Simulation summary

Crystal  Space group  System  Theory  Remark  Result
CuBe  Pm-3m  -  r2SCAN  -  ħω_p 9.7 eV; root-mean-square Fermi velocity 1.22 ×10⁶ m/s; total DOS at the Fermi level (both spins) 0.23 per eV per atom; electron-phonon interaction constant λel-ph 0.32; electron–phonon transport coupling constant λtr 0.36; phonon energy ħω where cumulative λtr(ω) reaches λtr/2 21 meV
Ca2Mo3O8  #2  temperature: 300 K  r2SCAN+U  -  lattice thermal conductivity 7.5 W m-1 K-1; isotopically pure lattice thermal conductivity 7.6 W m-1 K-1; lattice thermal conductivity at a grain size of 100 nm 5.1 W m-1 K-1; lattice thermal diffusivity (D_lat) 3.1 mm²/s; volumetric specific heat at constant volume 2.39 MJ/(m³ K); Cv-weighted anharmonic phonon linewidth as % of frequency 1.5
RuMo2Se4  P-1  electrons  r2SCAN + spin-orbit coupling  The undoped crystal's own electrons and holes change the coefficient by 10 μV/K or more up to 10¹⁸ per cm³ at 600 K and up to 10¹⁹ at 900 K, and the second set's often at heavier doping and lower temperature too. Those values hang on the gap, and on giving electrons and holes the same relaxation time. r2SCAN usually makes a gap too narrow. HSE06 gives these bands a gap of 0.85 eV  thermopower S with 1e+18 carriers/cm³ at 300 K -500 uV/K; thermopower S with 1e+19 carriers/cm³ at 300 K -306 uV/K; thermopower S with 1e+20 carriers/cm³ at 300 K -139 uV/K; thermopower S with 1e+21 carriers/cm³ at 300 K -59 uV/K
Al2MgSe4  #166  -  HSE06  -  high-frequency dielectric constant ε∞ 5.20; optical refractive index 2.28; birefringence δ 0.069; sub-bandgap reflectance 0.152; electronic polarizability 23.4 Å³ per formula unit
Mg2MnAl3S8  R-3m  -  r2SCAN  -  maximum phonon frequency 445 cm⁻¹; average phonon frequency 252 cm⁻¹; first-moment Debye temperature 484 K; largest gap in the vibrational density of states (VDOS) 0 cm⁻¹; energy of zero-point lattice vibrations 46.9 meV/atom; isochoric specific heat capacity (298 K) 0.692 kJ/(kg K)
GaPSSe3  #1  temperature: 300 K  r2SCAN+rVV10  -  frequency below which phonons contribute 50% of κL 39 cm⁻¹; frequency below which phonons contribute 90% of κL 82 cm⁻¹
HoRbSe2  #166  holes  r2SCAN + spin-orbit coupling  -  thermopower S with 1e+18 carriers/cm³ at 300 K 444 uV/K; thermopower S with 1e+19 carriers/cm³ at 300 K 253 uV/K; thermopower S with 1e+20 carriers/cm³ at 300 K 103 uV/K; thermopower S with 1e+21 carriers/cm³ at 300 K 33 uV/K
calcite LuBO3  R-3c  at 600 K  r2SCAN  -  frequency below which phonons contribute 50% of κL 61 cm⁻¹; frequency below which phonons contribute 90% of κL 169 cm⁻¹
ordered CuAlTe0.5Se1.5  #5  temperature: 600 K  r2SCAN  -  frequency below which phonons contribute 50% of κL 29 cm⁻¹; frequency below which phonons contribute 90% of κL 66 cm⁻¹
KNaO  #129  -  r2SCAN  -  vibrational Helmholtz free energy at 50 K 38 meV/atom; vibrational Helmholtz free energy at 100 K 34 meV/atom; vibrational Helmholtz free energy at 200 K 18 meV/atom; vibrational Helmholtz free energy at 298 K -8 meV/atom; vibrational Helmholtz free energy at 600 K -129 meV/atom; vibrational Helmholtz free energy at 1000 K -350 meV/atom
F5FeLi2  #15  -  r2SCAN+U  -  maximum phonon frequency 652 cm⁻¹; highest zone-center longitudinal optical phonon frequency 652 cm⁻¹; average phonon frequency 303 cm⁻¹; first-moment Debye temperature 581 K; largest gap in the vibrational density of states (VDOS) 0 cm⁻¹; energy of zero-point lattice vibrations 56.3 meV/atom
OZn2Zr4  #12  -  r2SCAN  -  square root of the a-axis mean-square displacement of O at 298 K 0.073 Å; root mean square displacement (RMSD) of O along the crystallographic b axis at 298 K 0.069 Å; r.m.s. amplitude of thermal vibration of O along the c-axis at T = 298 K 0.082 Å